Computed values

Crystal  Symmetry  Case  Method  Remark  Result
Ga5Al2P5As2  Cm  neutral P vacancy (site 4 of 5), 28-atom cell  DFT-LDA  -  calculated widest gap near the Fermi level 0.507 eV; calculated gap between filled and empty levels 0.000 eV
Cu4 In1 Pd7  P-1, No. 2  -  SevenNet-0 (machine-learned potential)  -  formation energy -0.18 eV/atom
Ir2 Pd1 Zr1  P4/mmm, No. 123  neutral palladium on the zirconium site (Pd_Zr), 32-atom supercell, referenced to the pure elements  r2SCAN+SOC  -  formation energy 4.30 eV
Hf1 Ni2 Si2  I4/mmm, No. 139  substitutional arsenic on the silicon site (As_Si), 1/18 substitution  rev-vdW-DF2  doubtful: it includes the strain energy of another functional's geometry  substitution energy 0.76 eV